First-principles data

We ran r²SCAN on CdK2O2 [Pbcn] and found that its rms displacement at 298 K (K, a) is 0.135 Å, its rms displacement at 298 K (K, b) is 0.139 Å, its rms displacement at 298 K (K, c) is 0.145 Å, its rms displacement at 298 K (Cd, a) is 0.130 Å, its rms displacement at 298 K (Cd, b) is 0.109 Å and its rms displacement at 298 K (Cd, c) is 0.088 Å.